Q: What does optB88-vdW//r2SCAN+rVV10 give for the reaction [C5H7O2]* + HfCp2Me2 → Me* + [C5H7O2]Hf(C5H5)2Me* (HfCp2Me2 = bis(cyclopentadienyl)dimethylhafnium) at a full inhibitor layer of acetylacetone (enol) (bound by Hacac → C5H7O2* + ½ H2; 2.7 per nm²) on pristine W(110) (surface cell area 1.48 nm²) (remark: not checked against measurements)?
A: The reaction energy (from the separated reactants to the adsorbed products) is 0.03 eV.

Q: What does RPBE//rev-vdW-DF2 give for SiClCH3* dissociation to CH3* and SiCl* on the silicon-terminated hexagonal MoSi2(10-11) surface (remark: not checked against measurements)?
A: The reaction energy (each species adsorbed separately) is -0.21 eV.

Q: What does PBEsol ΔSCF on r2SCAN+rVV10 geometries give for an O atom (bonded to 2 Si of the surface) of reacted MoO2Cl2 (split into Cl2HMoO (with H from the slab, on Si) and O (on Si)) on Si(100)-(2×1) with the dangling bond of every dimer atom saturated by one H (adsorbate coverage of 0.85 per nm²) (remark: its lab check passed, but had no case like this; other products may be lower)?
A: The core-level O 1s binding energy (from the vacuum level of the adsorbate-free surface, calibrated to one measured line) is 535.80 eV.

Q: What does RPBE//rev-vdW-DF2 give for CH/Ti5Si3(0001), Si/Ti-terminated surface (supercell area of 1.44 nm²) (remark: not checked against measurements; at best metastable in rev-vdW-DF2; its magnetic state may differ from rev-vdW-DF2's; the program warned about an electronic state)?
A: The mean formation energy per adsorbate (10.4 per nm², against CH4(g) and H2(g)) is 1.78 eV.

Task: estimate the rev-vdW-DF2//r2SCAN+rVV10 result for the reaction Si(nPr)(OMe)3 → Si(nPr)(OMe)2* + OMe* (Si(nPr)(OMe)3 = trimethoxy(propyl)silane) on hydroxylated monoclinic ZrO2(-111), with 4.5 bridging OH per nm² (1.33 nm² cell) (remark: r2SCAN+rVV10 missed its lab check on barriers).
Answer: transition-state energy (relative to the separated reactants) -1.21 eV

Task: estimate the r2SCAN + Landauer transport result for the asymmetric 33.6° grain boundary (-2 -13 5)/(-3 -3 2) (Σ33) in bcc Ta (remark: this method missed its lab check; a lower structure may exist; a form of nearly equal energy has another resistance).
Answer: specific resistance 1.42 fΩ m², mean electron reflection probability (incident from the (-2 -13 5) grain) 71.4 %, mean electron reflection probability (incident from the (-3 -3 2) grain) 70.9 % and Landauer conductance per area 0.4997 ×10¹⁵ S/m²

Q: What does r2SCAN+rVV10 give for gallium-doped Hf0.5Zr0.5O2, antipolar orthorhombic phase (Pbca), 6.25% of cation sites doped, 1.56% of oxygen sites vacant as compensation (in-plane cell vectors of the polar phase's (111) plane scaled by -3% biaxial strain, own orientation of lowest energy, one special quasi-random Hf15Zr15Ga2O63 cell)?
A: The mean Bader charge of Ga is 2.01 e, the mean Bader charge of Hf is 2.72 e, the mean Bader charge of Zr is 2.68 e and the mean Bader charge of O is -1.35 e.

Task: estimate the rev-vdW-DF2//r2SCAN+rVV10 result for the removal of one surface atom as SiO(g) on Si0.5Ge0.5(100)-(2×1), with one H on each dimer atom, after adsorbing 1.6 O per nm² (1.23 nm² cell) (remark: not checked against measurements; a rebuilt layer, which a real surface needn't reach; an upper bound; one random arrangement of the alloy).
Answer: removal energy (at the easiest site found, with any ligands taken from the surface) 3.83 eV